Q: What does HSE06 give for the neutral V<sub>N</sub> defect in Ti<sub>6</sub>N (titanium nitride) (P-31m, no. 162) (28-site supercell, μ_N at the N-rich limit) (remark: doubtful: it includes the strain energy of another functional's geometry)?
A: The formation energy E<sub>f</sub> is 4.34 eV.

Task: estimate the r2SCAN+D4 result for the neutral V<sub>S</sub> defect in Al<sub>2</sub>SSe<sub>2</sub> (I4<sub>1</sub>md, no. 109) (30-site supercell, all Δμ = 0 relative to the elemental phases).
Answer: formation energy E<sub>f</sub> 3.83 eV

Q: What does SOGGA give for the neutral V<sub>La</sub> defect in BaLa<sub>4</sub>FeCu<sub>4</sub>O<sub>13</sub> (P4/m, no. 83) (46-site supercell, all Δμ = 0 relative to the elemental phases) (remark: doubtful: it includes the strain energy of another functional's geometry)?
A: The formation energy E<sub>f</sub> is 9.15 eV.

Q: What does HSE06 give for the neutral Ga<sub>Ni</sub> defect in intermetallic SrMgNiGa (R3m, no. 160) (32-site supercell, all Δμ = 0 relative to the elemental phases) (remark: doubtful: it includes the strain energy of another functional's geometry)?
A: The formation energy E<sub>f</sub> is -0.27 eV.